crystal; space group; system; theory; remark; result
amorphous InGaZnO4 of low density (5.24 g/cm³); -; O atom (neighbours Ga at 1.91 Å (which has 4 O), Zn at 1.95 Å (4 O), In at 2.17 Å (5 O)), defect-free, quenched sample 1, 1 eV broadening, energy scale calibrated to ZnO's measured peak; r2SCAN with half a core hole; "not checked against measurements; a learned potential made the glass"; "O K-edge XAS peak cross-section (1st of 3 peaks) 1.13 Mb; cross section at the 2nd of 3 maxima in the O K-edge NEXAFS 0.87 Mb; σ_peak (O K-edge XAS, peak 3 of 3) 0.73 Mb"
isolated neutral Nb–Cs atom pair; -; for the lowest-energy unrestricted determinant found; scalar-relativistic r2SCAN; -; "number of unpaired electrons (nα − nβ) at r = 0.8 Å 2; number of unpaired electrons (nα − nβ) at r = 0.9 Å 2; number of unpaired electrons (nα − nβ) at r = 1 Å 2; number of unpaired electrons (nα − nβ) at r = 1.1 Å 2; number of unpaired electrons (nα − nβ) at r = 1.2 Å 2; number of unpaired electrons (nα − nβ) at r = 1.3 Å 4"
H2O adsorbed on Ge(110), with one H on each top Ge atom; -; coverage 0.74 per nm², intact; HSE06-D3//r2SCAN+rVV10; not checked against measurements; electronic adsorption energy ΔE_ads, exothermic negative -0.13 eV
amorphous SiOCN with 11% H (modelled as Si40O40N18C10H14); -; one He atom, at one cell's bottleneck, in a ring of 9 Si, 1 C, 3 N and 5 O atoms, centred 2.14 Å from the nearest atom of the undisturbed glass, closest contact He to H 2.19 Å; PBE0-D3(BJ) on r2SCAN+rVV10 geometries; "not checked against measurements; the glass is a bond-switching model"; "activation energy for permeation, from the gas phase to the top of the easiest path through the glass 0.25 eV; diffusion barrier (highest point on the lowest-barrier path through the glass, relative to the lowest-energy site) 0.30 eV"
aqueous cleavage of the Ge-Si bond of Ge(OSiH3)3-SiH3 (a cluster model of SiGe under its native oxide) by HF; -; 3 additional explicit H₂O, etchant at 1 mol L⁻¹, alternative pathway (associative) rather than the lowest found; LC-ωPBE-D3(BJ)/SMD//B3LYP-D4; "this method missed its lab check; ωB97M-V's barriers for Ge and SiGe are far above those from measured etch rates"; activation free energy at 25 °C (largest rise from the reactants or any earlier minimum) 204.6 kJ mol⁻¹
gas-phase reaction Hf(CH3O)(MeCp)2(CH3) + cyclo[NHSiH2NHSiH2] → Hf(NHSiH2NHSiH2CH3)(CH3O)(MeCp)2; -; "second reactant: a molecular model of a silazane ring of two Si; surface modeled: silicon nitride"; transition-state theory with Eckart tunneling on r2SCAN-D4//ωB97X-D3(BJ); "not checked against measurements; a structure keeps a stray imaginary mode"; "log₁₀ of the second-order rate constant (cm³ molecule⁻¹ s⁻¹) in the infinite-pressure limit at 100 °C -26.7; log₁₀ of the second-order rate constant (cm³ molecule⁻¹ s⁻¹) in the infinite-pressure limit at 200 °C -24.6; log₁₀ of the second-order rate constant (cm³ molecule⁻¹ s⁻¹) in the infinite-pressure limit at 300 °C -23.2; log₁₀ of the second-order rate constant (cm³ molecule⁻¹ s⁻¹) in the infinite-pressure limit at 400 °C -22.2"
stack of two antiparallel PtSe2 monolayers slipping from the AbC AcB to the AbC BaC stacking sequence; -; at 8 GPa vertical pressure, sites listed from the bottom up, capitals for anions; rev-vdW-DF2; not checked against measurements; "lattice constant (fixed at the monolayer value) 3.713 Å; change in the potential step ΔV = V(vacuum above) − V(vacuum below) -278.0 mV; switchable 2D sheet polarization (half the size of the change in dipole per area normal to the plane) 1.231 pC/m; single-layer 2D elastic constant C11 71.7 N/m; single-layer 2D elastic constant C12 19.9 N/m"
the reaction CH3O* → HCHO* + H* on Ni-terminated δ-Ni2Si(100) (axes b < a < c); -; -; rev-vdW-DF2; -; "C–H distance in the transition state, breaking bond 1.74 Å; magnitude of the TS imaginary frequency with the slab atoms held fixed 574 cm^-1; net atomic Bader charges summed over the adsorbate in the transition state -0.88 e; ZPE(TS) − ZPE(reactant state) -0.16 eV"
baddeleyite-type hafnium dioxide; -; Mg–H defect pair (Mg_Hf–H_i), charge 0, spin 1/2, about C1 symmetry, nucleus: O with 2 Hf at 2.06 to 2.10 Å and 1 O at 2.34 Å, with the most spin; HSE06; this charge is never the stable one; p-orbital spin population in the atom's PAW sphere 0.583 electrons
MgO; Fm-3m; C on O's site, charge -2, Oh symmetry; r2SCAN; -; "mean C–Mg distance (defect C to 6 Mg neighbours) 2.056 Å; net spin magnetic moment 0 Bohr magnetons"
FeAl6; Cmcm; r2SCAN-relaxed structure, b < a < c; r2SCAN; -; "areal ballistic conductance for transport normal to the (001) plane 0.367 ×10¹⁵ S/m²; areal ballistic conductance for transport normal to the (100) plane 0.174 ×10¹⁵ S/m²; areal ballistic conductance for transport normal to the (010) plane 0.401 ×10¹⁵ S/m²; areal ballistic conductance for transport normal to the (110) plane 0.327 ×10¹⁵ S/m²; areal ballistic conductance for transport normal to the (101) plane 0.286 ×10¹⁵ S/m²; areal ballistic conductance for transport normal to the (011) plane 0.401 ×10¹⁵ S/m²"
isolated neutral Li–Sr atom pair; -; energies in the center-of-mass system, classical scattering by the repulsive branch of the lowest state identified; scalar-relativistic r2SCAN; not checked against measurements; "transport cross section at 100 eV 2.15 Å²; transport cross section at 300 eV 1.03 Å²; transport cross section at 1000 eV 0.420 Å²; transport cross section at 3000 eV 0.152 Å²"
atomic H coadsorbed with 13.3 preadsorbed O atoms per nm² on Ru(10-15); -; A = 1.35 nm²; optB88-vdW//rev-vdW-DF2; "the same calculation in rev-vdW-DF2 missed its lab check on clean surfaces; the layer rearranges into a higher form than its reference, and a lower one may exist; the search may have missed a lower arrangement of the layer"; "H2(g)-referenced formation energy 0.31 eV; change in adsorbate binding energy from the clean surface (positive = weakened, negative = strengthened) 0.92 eV"
zirconium mononitride; Fm-3m; free-standing (110) slab, 0.65 nm thick,, 4-layer slab; RPBE on rescaled r2SCAN geometries; not checked against measurements; "excess energy with respect to bulk at 0 K 0.567 eV per atom; excess energy normalized by the nominal surface area at 0 K 2.41 J m⁻²"
gas-phase dissociative ionization e⁻ + iPr-amd → CH3CNCH(CH3)2 + NiPr⁺ (rearranged) + 2 e⁻; -; parent molecule: the neutral radical of the N,N'-diisopropylacetamidinato ligand; r2SCAN-D4//ωB97X-D3(BJ); not checked against measurements; thermodynamic energy threshold E_thr at 0 K 9.69 eV
ferroelectric LN; R3c; N atom occupying an O lattice site (NO), using elemental reference phases for the atomic chemical potentials; rev-vdW-DF2 with HSE06 band edges; not checked against measurements; "formation energy ΔEf with the Fermi level at the center of the bandgap 4.76 eV; stable charge state q at midgap EF -1 e"
brookite cell of 8 TiO2 units with silicon on 3 of its titanium sites; -; single SQS, relaxed to zero stress; PBEsol; "the same calculation in r2SCAN+rVV10 missed its lab check; these methods wrongly put other TiO2 phases below rutile; the brookite cell's phonons weren't tested"; total-energy difference (this phase minus rutile) -12.6 meV per formula unit
an adlayer of CH3O on Al/Rh-terminated RhAl(110); -; 1.01 nm² cell; rev-vdW-DF2; "the surface itself rearranges; at best metastable in rev-vdW-DF2; may be far too high, as forms that rebuild the surface were set aside"; "Φ at 12.9 adsorbates per nm² 3.75 eV; Bader net charge per adsorbed species (mean) at 12.9/nm² -0.82 e"
cobalt metal; Fm-3m; free-standing (111) slab, 0.2 nm thick,, 1 monolayer, 300 K, transport along [1-21]; RPBE on rescaled PBEsol geometries; not checked against measurements; "ballistic conductance per width G/W at -0.2 eV relative to the Fermi level 7.11 G₀/nm; ballistic conductance per width G/W at -0.1 eV relative to the Fermi level 7.31 G₀/nm; ballistic conductance per width G/W at +0.1 eV relative to the Fermi level 8.05 G₀/nm; ballistic conductance per width G/W at +0.2 eV relative to the Fermi level 7.99 G₀/nm"
cubic diamond (carbon); -; C–H defect pair (C_i–H_i), charge 0, spin 1/2, about Cs symmetry, nucleus: C with 4 C at 1.50 to 1.56 Å, 2.21 Å from the atom with the most spin, mean of 2 alike; r2SCAN on HSE06 geometries; in a test radical the isotropic part was over 25% off the all-electron value; "carbon-13 contact hyperfine coupling 42.6 MHz; b(¹³C) (where A∥ = a + 2b) 3.69 MHz"
amorphous In2O3 (a-In2O3); -; "O atom (bonded to 4 In; 3.58 Å from the defect) at interstitial H (charge -1; as a hydroxyl; nearest metals In at 2.9 Å, In at 2.9 Å, In at 2.9 Å, In at 3.0 Å and In at 3.0 Å)"; r2SCAN; "such values missed their lab check; a learned potential made the glass; it may ionize in a larger cell; metals trap two of the electrons, and in HSE06 such forms are almost never as stable as charge +1; includes a lasting rearrangement of the glass"; "¹⁷O NMR quadrupolar coupling parameter C_Q 1.87 MHz; ηQ 0.28"
4H-carborundum; P6_3mc; Gd atom occupying a C lattice site (GdC), Wyckoff 2a site, 4-fold coordinated by Si, mean neighbour distance 1.89 Å; r2SCAN; -; "distance between Gd and its nearest neighbor Si in the +2 charge state 2.38 Å; off-centre displacement of the Gd atom at charge +2 0.98 Å; distance between Gd and its nearest neighbor Si in the +1 charge state 2.37 Å; off-centre displacement of the Gd atom at charge +1 0.95 Å; distance between Gd and its nearest neighbor C in the 0 charge state 2.44 Å; off-centre displacement of the Gd atom at charge 0 0.94 Å"
RuCp2 adsorbed on amorphous SiO2 with 2.1 OSiMe3 and 2.1 OH per nm²; -; molecular adsorption, coverage 0.69 nm⁻²; HSE06-D3//r2SCAN+rVV10; "not checked against measurements; distant slab atoms move, so it may depend on the cell's size; one small patch, and a learned potential made the glass; the surface is metastable, as it has a lower form"; electronic adsorption energy ΔE_ads, exothermic negative -0.93 eV
Ni substituting for Al at the (101)[010] symmetric tilt grain boundary in θ-CuAl2; -; number of solute atoms per unit GB area = 1.08 nm⁻²; PBEsol; "not checked against measurements; a lower structure of the clean boundary exists"; energy of segregation from the same kind of site in bulk CuAl2 to the most stable site (negative if bound) -0.87 eV